1. Zr2Fe2GeSi [Pmc21]: r2SCAN shear modulus 89 GPa, Young's modulus 221 GPa
2. HfAl4C4 [P-6m2]: r2SCAN shear modulus 114 GPa, Young's modulus 282 GPa
3. Ca33Mn4SnO38 [R3]: r2SCAN+U shear modulus 75 GPa, Young's modulus 185 GPa
4. Y3ScSb4 [Pm-3m]: r2SCAN+rVV10 shear modulus 40 GPa, Young's modulus 101 GPa